{"formula": "Mn3Pd2F10", "sg": "P21/c", "xc": "r2SCAN+U", "volumetric mass density [g/cm3]": 4.65, "E_compound − E_competing phases [meV atom⁻¹]": 20}
{"formula": "monoclinic FeO", "sg": "C2/c", "xc": "r2SCAN+U", "volumetric mass density [g/cm3]": 5.66, "E_compound − E_competing phases [meV atom⁻¹]": 92, "expt.": "FeO (rock-salt, Fm-3m): density 5.87 g/cm³ (298 K, wuestite Fe_xO, nominally FeO, X-ray density)"}
{"formula": "tetragonal Ba2Cu3O4Br2", "sg": "I4/mmm", "xc": "r2SCAN+rVV10", "volumetric mass density [g/cm3]": 5.15, "E_compound − E_competing phases [meV atom⁻¹]": 8, "E_coh [eV per atom]": 4.52}
{"formula": "orthorhombic SrRh2B2", "sg": "Fddd", "xc": "DFT (r2SCAN)", "volumetric mass density [g/cm3]": 6.94, "E_compound − E_competing phases [meV atom⁻¹]": -39, "E_coh [eV per atom]": 5.66, "density of states at the Fermi energy [per eV per atom]": 0.18}